Calculated properties

Q: What does HSE06-D3(BJ)//r2SCAN+rVV10 with a CCSD(T) cluster correction give for the reaction O-SiHMe2* + H2O → O-SiMe2(OH)* + H2 (co-reactant's ligand exchange; following O-H* + SiH2Me2 → O-SiHMe2* + H2; the grafted Si is bonded to one O of the surface) on (101) surface of α-cristobalite SiO2 with 4.9 Q³ silanols per nm² (1.63 nm² cell) (remark: r2SCAN+rVV10 missed its lab check on barriers)?
A: The transition-state energy above the adsorbed reactants is 1.73 eV, the barrier height measured from the separated reactants is 1.11 eV and the back-reaction barrier from the surface-bound products is 2.54 eV.

Task: estimate the r2SCAN+rVV10 result for the reaction GaCH3* → Ga* + CH3* (decomposition of an adsorbed fragment; the group's CH3 moves to a surface Ge atom that is two bonds from its site) bridging the two atoms of one dimer (Ge and Ge) on otherwise uncovered germanium (001) surface with 2×1 periodicity (2.56 nm² cell) (remark: this method missed its lab check on barriers; the surface rearranged as it relaxed).
Answer: activation energy relative to the initial point of the path 0.96 eV and reverse barrier height E_b,rev 1.56 eV

Q: What does HSE06-D3(BJ)//r2SCAN+rVV10 give for the etch step (*Si)2SiBr2 + Br(g) → (*Si)SiBr3 + *Si• (Br• breaking the Si-Si back bond; once the site has reacted with 1 HBr) on Si(100)-(2×1), with one H on each dimer atom (1.18 nm² cell) (remark: this method missed its lab check on barriers; a barrierless path may exist; a structure isn't fully relaxed; its electronic state is in doubt; semilocal DFT tends to lower or remove radicals' barriers; the path was followed in a higher electronic state)?
A: The forward activation energy, relative to the initial state (IS) is -0.05 eV, the transition-state energy relative to the final state, E_TS − E_FS is 0.37 eV and the overall barrier height, max(E_j − E_i) for state j after state i is 0.00 eV.

Task: estimate the rev-vdW-DF2//r2SCAN+rVV10 result for the reaction O-H* + Ti(NMe2)4 → O-Ti(NMe2)3* + HNMe2 (first ligand exchange) on hydroxylated bixbyite Y2O3(111) with 3.1 bridging OH/nm² (1.94 nm² cell) (remark: r2SCAN+rVV10 missed its lab check on barriers; a higher saddle may lie on the way; other bonds change too).
Answer: transition-state energy relative to the adsorbed state 1.00 eV and ΔE‡_overall, largest rise from any state to a subsequent one, desorption step included 1.00 eV

Q: What does r2SCAN+rVV10 give for the reaction O-H* + NbF5 → O-NbF4* + HF (first ligand exchange) on hydroxylated monoclinic HfO2(-111), with 2.3 terminal OH and 2.3 bridging OH per nm² (1.31 nm² cell) (remark: this method missed its lab check on barriers; other bonds change too)?
A: The transition-state energy above the adsorbed reactants is 1.11 eV and the effective activation barrier E_eff (maximum height of any state above any preceding state, desorption included) is 1.40 eV.

Task: estimate the r2SCAN+rVV10 result for the etch step (*N)2(*NH)SiH + HF(g) + HF(g) → (*N)(*NH)SiHF + *NH + HF(g) (HF breaking the Si-N back bond (to *N), with a second HF as the proton's relay) on β-Si3N4(0001) at 6.0 Si-H/nm² plus 6.0 NH/nm² (1.50 nm² cell) (remark: this method missed its lab check on barriers).
Answer: intrinsic activation barrier (referenced to the adsorbed reactants) 0.83 eV, energy of the transition state with respect to the infinitely separated reactants -0.21 eV and energy barrier for the back reaction from the adsorbed product complex 0.27 eV

Task: estimate the r2SCAN+rVV10 result for the reaction I* + H* → HI(g) (recombinative desorption) at an adatom and the nearest rest atom (Ge-I and Sn-H) on otherwise clean Ge(111)2×2 with adatoms (1.66 nm² cell) (remark: this method missed its lab check on barriers; the saddle may be that of another motion).
Answer: E_a 1.03 eV, reverse barrier height with respect to the products in their adsorbed state 0.05 eV and ΔE‡_overall, largest rise from any state to a subsequent one, desorption step included 1.33 eV

Q: What does rev-vdW-DF2//r2SCAN+rVV10 give for the reaction O-H* + Si3H8 → O-SiH2(SiH3)* + SiH4 (first ligand exchange) on α-Al2O3(0001) hydroxylated to 15.3 bridging OH/nm² (1.37 nm² cell) (remark: r2SCAN+rVV10 missed its lab check on barriers)?
A: The transition-state energy above the adsorbed reactants is 1.46 eV, the barrier height measured from the separated reactants is 0.96 eV, the back-reaction barrier from the surface-bound products is 0.88 eV and the effective activation barrier E_eff (maximum height of any state above any preceding state, desorption included) is 1.46 eV.

Q: What does rev-vdW-DF2//r2SCAN+rVV10 give for the etch step Cl2(g) → Cl (on a further Ge) + Cl (on a further Si), with the surface's Ge-Si parted (the first reaction of Cl2 near the Si-Ge dimer bond of (*GeH)(*Si)2SiH) on H-terminated Si0.5Ge0.5(100)-(2×1) with one H per dimer atom (at a site with one Si that starts bonded to H at 1.49, Si at 2.35, Si at 2.36 and Ge at 2.46 Å, 1.22 nm² cell) (remark: r2SCAN+rVV10 missed its lab check on barriers; a lower path may exist; another bond may react more easily; one random arrangement of the alloy)?
A: The intrinsic activation barrier (referenced to the adsorbed reactants) is 0.15 eV, the energy of the transition state with respect to the infinitely separated reactants is -0.12 eV, the back-reaction barrier is 2.84 eV and the E_a,overall (largest value of later-state energy minus earlier-state energy) is 0.15 eV.

Q: What does r2SCAN+rVV10 give for the reaction Bi(CH3)3(g) → Bi(CH3)2* + CH3* (dissociative adsorption; Bi(CH3)2 goes to the As atom and CH3 to the In atom) at two bonded surface atoms (bare In and bare As) on clean InAs (110) (1.57 nm² cell) (remark: this method missed its lab check on barriers; a higher saddle may lie on the way; a lower path may exist)?
A: The transition-state energy relative to the adsorbed state is 1.38 eV, the E_TS − E(separated reactants) is 0.54 eV, the reverse barrier height E_b,rev is 1.75 eV and the overall kinetic barrier (largest cumulative energy climb between any state and a later one) is 1.38 eV.

Q: What does RPBE//r2SCAN+rVV10 give for the etch step (*C)3Si• + HF(g) → (*C)3SiF + H(g) (the dangling bond taking F from HF) on 4H-SiC(0001), with one H on each top Si atom (0.98 nm² cell) (remark: r2SCAN+rVV10 missed its lab check on barriers; a lower path may exist; on the hexagonally stacked one of this polytype's two terraces; semilocal DFT tends to lower or remove radicals' barriers)?
A: The intrinsic activation barrier (referenced to the adsorbed reactants) is 1.14 eV, the energy of the transition state with respect to the infinitely separated reactants is 1.07 eV and the energy barrier for the back reaction from the adsorbed product complex is 1.01 eV.

Q: What does rev-vdW-DF2//r2SCAN+rVV10 give for the reaction Al(CH3)3(g) → Al(CH3)2* + CH3* (dissociative adsorption) at the two atoms of one dimer (bare As and bare As) on clean AlAs(001)-c(4×4)β surface (the dimer is the middle one of its block, 1.28 nm² cell) (remark: r2SCAN+rVV10 missed its lab check on barriers)?
A: The transition-state energy above the adsorbed reactants is 1.40 eV, the barrier height measured from the separated reactants is 0.82 eV, the energy barrier in the reverse direction is 1.77 eV and the overall kinetic barrier (largest E_later − E_earlier over all pairs of states) is 1.40 eV.